First-principles data

- VFeCoNi in Pmmm, under an applied pressure of 3 GPa: PBEsol (remark: doubtful: the cells may be in different spin or electronic states, so their differences needn't come from the stated change) magnetic moment 0.44 μB/atom
- BaCuTiH6 in F-43m, +0.5% uniaxial strain along [111]: PBEsol (remark: doubtful: the cells may differ in a second way, such as a distortion that only some of them made, so their differences needn't come from the stated change) magnetic moment 0.11 μB/atom
- Co₆VSi₄ in P6̄m2, cell parameters taken from Co₆ZrSi₄: BEEF-vdW magnetic moment 0.24 μB/atom
- MnNi₂Mg₃ in P4/mmm: PBEsol+SOC (remark: not the ground state) magnetic moment 0.00 μB/atom
- Sr₂VO₃ in C2/m: PBEsol+SOC magnetic moment 0.00 μB/atom
- TiCr₂Ag₉ in P4/mmm, cell parameters taken from TiCr₂Pt₉: PBEsol magnetic moment 0.88 μB/atom
- CaPr2Sc2O7 in I4/mmm: r2SCAN magnetic moment 0.33 μB/atom
- EuZn in Pnma: HSE12s magnetic moment 3.76 μB/atom
- BaNiBiO6 in P312, on the lattice of BaPtBiO6: r2SCAN magnetic moment 0.11 μB/atom
- Cr₂Pt₉Cu in P4/mmm: PBEsol magnetic moment 0.39 μB/atom
- CrSeS in P3m1: LDA (VWN) magnetic moment 0.70 μB/atom
- FePd2Ni in P2/m, at 4 GPa: LDA magnetic moment 1.06 μB/atom
- Fe₃B in I4̄2m: HISS magnetic moment 1.99 μB/atom
- PtMn in P4/mmm, +2.25% strain along the [100] axis, no transverse cell relaxation: PBEsol magnetic moment 0.00 μB/atom
- Ba₂MnNbO₆ in Fm3̄m, in the ferromagnetic phase: r2SCAN magnetic moment 0.40 μB/atom
- TaRhCoPt in Pmmm, +1% uniaxial deformation along [001]: LDA (VWN) magnetic moment 0.06 μB/atom
- Fe₂MnPt in Fm3̄m: r2SCAN magnetic moment 2.53 μB/atom
- MnFe5Co2 in Pmmm: PBEsol magnetic moment 2.12 μB/atom
- MnTiF₆ in Fm3̄m: LDA+U magnetic moment 0.62 μB/atom
- BaCoO2 in Cmme, +1.5% biaxial strain in the (010) plane, other dimensions held: PBEsol magnetic moment 0.00 μB/atom
- Rh₃Co₄Ti in Pmm2: r2SCAN (remark: doubtful) magnetic moment 0.94 μB/atom
- CrCo₂Ge in P4/mmm, +1.6% equibiaxial strain in (110): PBEsol+SOC magnetic moment 1.00 μB/atom
- Fe₅CoNi₆ in Immm, cell parameters taken from Fe₅CoPt₆: r2SCAN magnetic moment 1.87 μB/atom
- Fe3InSn2 in P6/mmm: TASK (remark: not the ground state) magnetic moment 1.16 μB/atom